Calculated properties

Q: What does DFT-r2SCAN give for monoclinic Al3 Ba3 N5 [#15]?
A: The phonon mean-free-path at a normalised accumulated thermal conductivity of 0.5 at room temperature (Peierls–Boltzmann equation, r²SCAN) is 5.5 nm and the four-phonon contribution to the total scattering rate of heat-carrying phonons at room temperature (BTE, r2SCAN) is 8.7 %.

Q: What does DFT-r2SCAN give for tetragonal Al1 F1 Ge1 Sr1 [#129]?
A: The phonon mean-free-path at a normalised accumulated thermal conductivity of 0.5 at room temperature (Peierls–Boltzmann equation, r²SCAN) is 15.4 nm, the four-phonon contribution to the total scattering rate of heat-carrying phonons at room temperature (BTE, r2SCAN) is 8.0 % and the increase in κL from natural abundance to isotopically pure at room temperature in r2SCAN is 1.6 %.

Q: What does DFT-r2SCAN give for triclinic Cs4 Fe1 Ga3 S8 [#1]?
A: The phonon mean-free-path at a normalised accumulated thermal conductivity of 0.5 at room temperature (Peierls–Boltzmann equation, r²SCAN) is 7.9 nm and the four-phonon contribution to the total scattering rate of heat-carrying phonons at room temperature (BTE, r2SCAN) is 18.0 %.

Q: What does DFT-r2SCAN give for monoclinic Ba2 N5 W2 [#12]?
A: The phonon mean-free-path at a normalised accumulated thermal conductivity of 0.5 at room temperature (Peierls–Boltzmann equation, r²SCAN) is 4.7 nm and the four-phonon contribution to the total scattering rate of heat-carrying phonons at room temperature (BTE, r2SCAN) is 19.7 %.

Task: estimate the DFT-r2SCAN result for monoclinic O8 Sc1 Te2 V1 [#14].
Answer: phonon mean-free-path at a normalised accumulated thermal conductivity of 0.5 at room temperature (Peierls–Boltzmann equation, r²SCAN) 3.7 nm, κL (avg., isotopically pure, 300 K, r2SCAN-BTE) 1.03 W/m·K, four-phonon contribution to the total scattering rate of heat-carrying phonons at room temperature (BTE, r2SCAN) 24.7 % and largest principal value of the r2SCAN BTE lattice thermal conductivity tensor at room temperature 1.36 W/m·K

Task: estimate the DFT-r2SCAN result for E-type gadolinium pyrosilicate [#62].
Answer: phonon mean-free-path at a normalised accumulated thermal conductivity of 0.5 at room temperature (Peierls–Boltzmann equation, r²SCAN) 58.3 nm and four-phonon contribution to the total scattering rate of heat-carrying phonons at room temperature (BTE, r2SCAN) 4.1 %

Task: estimate the DFT-r2SCAN result for rhombohedral ordered Hg0.5Zn0.5Te0.5S0.5 [#160].
Answer: phonon mean-free-path at a normalised accumulated thermal conductivity of 0.5 at room temperature (Peierls–Boltzmann equation, r²SCAN) 23.2 nm and four-phonon contribution to the total scattering rate of heat-carrying phonons at room temperature (BTE, r2SCAN) 35.4 %

Task: estimate the DFT-r2SCAN result for orthorhombic Li1 Nb2 O5 [#63].
Answer: phonon mean-free-path at a normalised accumulated thermal conductivity of 0.5 at room temperature (Peierls–Boltzmann equation, r²SCAN) 41.6 nm and four-phonon contribution to the total scattering rate of heat-carrying phonons at room temperature (BTE, r2SCAN) 8.6 %

Q: What does r²SCAN+rVV10 give for rhombohedral Ge1 In1 Te1 [#166]?
A: The phonon mean-free-path at a normalised accumulated thermal conductivity of 0.5 at room temperature (Peierls–Boltzmann equation, r²SCAN) is 84.5 nm and the four-phonon contribution to the total scattering rate of heat-carrying phonons at room temperature (BTE, r2SCAN) is 17.3 %.

Task: estimate the DFT-r2SCAN result for triclinic As1 Ni1 O3 [#1].
Answer: phonon mean-free-path at a normalised accumulated thermal conductivity of 0.5 at room temperature (Peierls–Boltzmann equation, r²SCAN) 41.9 nm and four-phonon contribution to the total scattering rate of heat-carrying phonons at room temperature (BTE, r2SCAN) 5.0 %

Q: What does DFT-r2SCAN give for fluorite europium(II) fluoride?
A: The phonon mean-free-path at a normalised accumulated thermal conductivity of 0.5 at room temperature (Peierls–Boltzmann equation, r²SCAN) is 28.2 nm and the four-phonon contribution to the total scattering rate of heat-carrying phonons at room temperature (BTE, r2SCAN) is 7.9 %.

Task: estimate the DFT-r2SCAN result for LiBaSbS3 [Pbam].
Answer: phonon mean-free-path at a normalised accumulated thermal conductivity of 0.5 at room temperature (Peierls–Boltzmann equation, r²SCAN) 26.4 nm and four-phonon contribution to the total scattering rate of heat-carrying phonons at room temperature (BTE, r2SCAN) 6.3 %